r²SCAN+D3(BJ) predicts that a Cl substitutional on O (ClO) (next to 1 Ge and 1 Si) in GeSiN₂O (Pc) (substitution level 1/8) has a total magnetization of the cell of 1 μ_B and a largest local spin magnetic moment μ_spin of 0.131 μ_B.

DFT (PBEsol) predicts that Ge substituting for Bi (site 1 of 2) in Bi4V2O11 (P-1) (1 in 8) has a total magnetization of the cell of 1 μ_B and a largest local spin magnetic moment μ_spin of 0.337 μ_B.

r²SCAN+rVV10 gives a neutral Fe vacancy defect (VFe) (site 1 of 2) in FeKSSe (P2) (simulation box of 32 atoms) a total magnetization of the cell of 2 μ_B and a largest local spin magnetic moment μ_spin of 3.356 μ_B.

DFT-LDA predicts that a Ti substitutional on Sc (TiSc) in ordered Sc₀.₄In₀.₄Al₀.₂N (R3̄m) (substitution level 1/8) (remark: doubtful) has a total magnetization of the cell of 0.103 μ_B and a largest local spin magnetic moment μ_spin of 0.058 μ_B.

MGGAC gives a Te substitutional on Cl (TeCl) (site 2 of 2) in NiCl₂ (P6₃mc) (substitution level 1/16) a total magnetization of the cell of 14.99 μ_B and a largest local spin magnetic moment μ_spin of 1.642 μ_B.

DFT (PBEsol) predicts that a Ga substitutional on Ni (GaNi) in NiCaRb₂F₆ (Fm3̄m) (substitution level 1/4) has a total magnetization of the cell of 5 μ_B and a largest local spin magnetic moment μ_spin of 1.470 μ_B.

r2SCAN meta-GGA gives Ni substituting for Cu in chalcopyrite CuAlSe2 (I-42d) (25% Ni) a total magnetization of the cell of 1 μ_B and a largest local spin magnetic moment μ_spin of 0.876 μ_B.

r²SCAN+D4 predicts that a Ca substitutional on K (CaK) (site 1 of 2) in ordered Cs₁.₅Rb₀.₅KSb (P3m1) (substitution level 1/8) (remark: doubtful: the moment doesn't fit the electron count, so bands are partly filled on this k-mesh) has a total magnetization of the cell of 0.750 μ_B and a largest local spin magnetic moment μ_spin of 0.098 μ_B.

r2SCAN meta-GGA predicts that a Sb substitutional on Ca (SbCa) in Cu₃CaO₄ (Cmmm) (substitution level 1/4) (remark: doubtful: the moment doesn't fit the electron count, so bands are partly filled on this k-mesh) has a total magnetization of the cell of 3.737 μ_B and a largest local spin magnetic moment μ_spin of 0.545 μ_B.

rev-vdW-DF2 gives a neutral Al-on-Nb antisite defect (AlNb) (next to 3 Al, 6 Co, 6 Mn and 1 Nb) in AlCo₃Mn₅Nb₃ (P3m1) (simulation box of 36 atoms) (remark: doubtful) a total magnetization of the cell of 2.618 μ_B.

r²SCAN+D3(BJ) gives Cu substituting for Si in SrSiO3 (Pm-3m) (1 in 8) (remark: doubtful: the moment doesn't fit the electron count, so bands are partly filled on this k-mesh) a total magnetization of the cell of 2.333 μ_B and a largest local spin magnetic moment μ_spin of 1.077 μ_B.

DFT-LDA gives Sn substituting for Nb in ilmenite-type LiNbO3 (R-3) (1 in 8) a total magnetization of the cell of 1 μ_B and a largest local spin magnetic moment μ_spin of 0.215 μ_B.

TM predicts that a Sb substitutional on Te (SbTe) (10-fold site) in La₂STe₂ (Cmc2₁) (substitution level 1/12) has a total magnetization of the cell of 1 μ_B and a largest local spin magnetic moment μ_spin of 0.229 μ_B.

r2SCAN meta-GGA predicts that Cd substituting for Li in LiLa2FeO6 (R-3) (1 in 4) (remark: not the ground state) has a total magnetization of the cell of 11 μ_B and a largest local spin magnetic moment μ_spin of 2.330 μ_B.

r2SCAN meta-GGA predicts that a P substitutional on O (PO) (6-fold site) in PdLa₂BaO₅ (P4/mbm) (substitution level 1/20) has a total magnetization of the cell of 1 μ_B and a largest local spin magnetic moment μ_spin of 0.305 μ_B.

r2SCAN meta-GGA gives a Ga substitutional on Mg (GaMg) in Ti₂MgCaO₆ (R3) (substitution level 1/4) a total magnetization of the cell of 1 μ_B and a largest local spin magnetic moment μ_spin of 0.116 μ_B.

DFT-LDA gives a neutral Sn-on-Te antisite defect (SnTe) (next to 2 Ca, 3 Sn and 1 Sr) in ordered Sr₀.₅Ca₀.₅SnTe₂ (P2/m) (simulation box of 32 atoms) (remark: doubtful: the moment doesn't fit the electron count, so bands are partly filled on this k-mesh) a total magnetization of the cell of 0.819 μ_B and a largest local spin magnetic moment μ_spin of 0.273 μ_B.

r2SCAN meta-GGA gives a Se substitutional on O (Se_O) (site 3 of 4) in VBa₂O₄ (P2₁/c) (substitution level 1/16) a total magnetization of the cell of 4 μ_B and a largest local spin magnetic moment μ_spin of 0.726 μ_B.

DFT (PBEsol) predicts that a Cr substitutional on Ti (CrTi) in rhombohedral TiBaO₃ (7.14% Cr-doped) has a total magnetization of the cell of 2 μ_B and a largest local spin magnetic moment μ_spin of 1.581 μ_B.

r²SCAN+D4 predicts that a neutral Mg vacancy defect (VMg) (site 1 of 2) in ordered Mg₀.₇₅Zn₀.₂₅O (C2/c) (simulation box of 32 atoms) has a total magnetization of the cell of 1.998 μ_B and a largest local spin magnetic moment μ_spin of 0.226 μ_B.

PBEsol+SOC predicts that an Ir substitutional on Hf (IrHf) in cubic Hf₃N₄ (substitution level 1/12) (remark: doubtful: the moment doesn't fit the electron count, so bands are partly filled on this k-mesh) has a total magnetization of the cell of 0.851 μ_B, a largest local spin magnetic moment μ_spin of 0.345 μ_B and a maximum absolute m_orb over all atomic sites of 0.072 μ_B.

DFT (PBEsol) predicts that a neutral Al vacancy defect (VAl) (site 3 of 5) in Al₅ScN₆ (P3m1) (simulation box of 48 atoms) has a total magnetization of the cell of 1 μ_B and a largest local spin magnetic moment μ_spin of 0.481 μ_B.

DFT (PBEsol) gives an As substitutional on Te (AsTe) (site 1 of 2) in Zn₃Mg₃Se₄Te₂ (P3m1) (substitution level 1/6) (remark: doubtful: the moment doesn't fit the electron count, so bands are partly filled on this k-mesh) a total magnetization of the cell of 0.528 μ_B and a largest local spin magnetic moment μ_spin of 0.066 μ_B.

TASK predicts that a neutral Ca-on-Ti antisite defect (CaTi) in TiCaO₃ (R3̄) (simulation box of 40 atoms) has a total magnetization of the cell of 2 μ_B and a largest local spin magnetic moment μ_spin of 0.482 μ_B.

r2SCAN meta-GGA gives a Cr substitutional on Ni (CrNi) in Ta₂NiO₆ (P4₂/mnm) (substitution level 1/4) (remark: doubtful: the moment doesn't fit the electron count, so bands are partly filled on this k-mesh) a total magnetization of the cell of 8.665 μ_B and a largest local spin magnetic moment μ_spin of 3.004 μ_B.

DFT (PBEsol) predicts that a neutral As-on-Nb antisite defect (AsNb) (site 3 of 3) in Nb₄Ta₂As₃P₃ (C2) (simulation box of 36 atoms) (remark: doubtful) has a total magnetization of the cell of 0.274 μ_B and a largest local spin magnetic moment μ_spin of 0.039 μ_B.

r2SCAN meta-GGA gives a neutral Cl vacancy in RbSnCl2I (P-1) (30-atom cell) a total magnetization of the cell of 1 μ_B and a largest local spin magnetic moment μ_spin of 0.185 μ_B.

LAK gives a neutral native P interstitial (Pᵢ) in PdRb₂P₂ (Cmcm) (simulation box of 30 atoms) a total magnetization of the cell of 1 μ_B and a largest local spin magnetic moment μ_spin of 0.197 μ_B.

TASK predicts that an As substitutional on C (AsC) in PtK₂C₆N₆ (P3̄1m) (substitution level 1/18) has a total magnetization of the cell of 1 μ_B and a largest local spin magnetic moment μ_spin of 0.590 μ_B.

SOGGA11 gives a Sb substitutional on Sn (SbSn) in SnSr₂F₈ (C2/m) (substitution level 1/4) a total magnetization of the cell of 1 μ_B and a largest local spin magnetic moment μ_spin of 0.294 μ_B.

MS-B86bl gives an O substitutional on As (OAs) (site 2 of 3) in In₆PAs₅ (R3) (substitution level 1/20) (remark: doubtful) a total magnetization of the cell of 0.500 μ_B and a largest local spin magnetic moment μ_spin of 0.030 μ_B.

DFT (PBEsol) gives a Sb substitutional on Se (SbSe) (site 7 of 8) in ordered Hf₀.₅Zr₀.₅SnSe₄ (P3m1) (substitution level 1/32) (remark: doubtful: the moment doesn't fit the electron count, so bands are partly filled on this k-mesh) a total magnetization of the cell of 0.752 μ_B and a largest local spin magnetic moment μ_spin of 0.306 μ_B.